DFT results

A silicon vacancy (V$_{\mathrm{Si}}$) in α-quartz silica (M$_{tot}$ = 0 μ_B at q = 0, M$_{tot}$ = 1 μ_B at q = -1, metastable state at q = -1) was studied in HISS (remark: a lower electronic state was found; one charge is never the lowest (negative U); such values missed their lab check), where its vertical absorption energy for exciting an electron from the defect at charge -1 to the conduction band equals 8.15 eV and its vertical emission energy for radiative hole capture at charge state -1 equals 0.83 eV.
Within HISS, a vacancy of Si in Si2N2O (space group Cmc21) (net spin 0 μB at charge -2 and 1 μB at charge -3, in a metastable form at charge -2) (remark: a lower electronic state was found; such values missed their lab check) is found to have a vertical absorption energy for exciting an electron from the defect at charge -3 to the conduction band of 5.93 eV and a vertical emission energy for radiative hole capture at charge state -3 of 1.50 eV.